Computed values

## clean Cu(111), surface Cu atom (bonded to 9 Cu, and to Cl of the adsorbate; level with the adsorbate-free surface's top heavy atom; one of 6 alike) beside reacted GeCl2 (split into Ge (on Cu) and 2 × Cl (on Cu)), areal coverage of 1.14 per square nanometer
RPBE ΔSCF on r2SCAN+rVV10 geometries results
remark: its lab check passed, but had no case like this; other products may be lower
Cu 2p3/2 binding energy (referenced to the Fermi level, calibrated to one measured line): 932.61 eV
E_B(Cu 2p3/2) − E_B(substrate Cu 2p3/2): -0.20 eV